First-principles data

r²SCAN run on L12 Ni3Fe (Pm-3m), Nb_Fe, 1 in every 8 substituted finished: substitution energy E_sub = 0.05 eV
WC run on A15 Mo3Ge, Zn_Mo, 1 in every 24 substituted (remark: doubtful: it includes the strain energy of another functional's geometry) finished: substitution energy E_sub = 1.27 eV